DFT (r2SCAN) gives LiAl3GeSb2 [Imm2] (temperature: 300, carriers: holes, doping: 19) a μ_h (AMSET, 300 K, second-best axis) of 501 cm2/V·s, a fraction of hole scattering due to polar phonons in the pure crystal at 300 K of 86 %, an intrinsic hole–polar-phonon scattering rate at 300 K of 8.3 per ps, an AMSET carrier mobility at a p-type doping level of 10¹⁹ cm⁻³ and T = 300 K of 230 cm2/V·s, an AMSET-predicted p-type electrical conductivity at a carrier density of 10¹⁹ cm⁻³ and T = 300 K of 369 S/cm and a p-type PF_max (AMSET, best axis, 300 K) of 28.0 μW/(cm K²).
DFT (r2SCAN) gives MgBe3Te4 [Pm] (temperature: 300, carriers: holes, doping: 19) a μ_h (AMSET, 300 K, second-best axis) of 182 cm2/V·s, a fraction of hole scattering due to polar phonons in the pure crystal at 300 K of 94 %, an intrinsic hole–polar-phonon scattering rate at 300 K of 19.0 per ps, an AMSET carrier mobility at a p-type doping level of 10¹⁹ cm⁻³ and T = 300 K of 87 cm2/V·s, an AMSET-predicted p-type electrical conductivity at a carrier density of 10¹⁹ cm⁻³ and T = 300 K of 139 S/cm and a p-type PF_max (AMSET, best axis, 300 K) of 16.1 μW/(cm K²).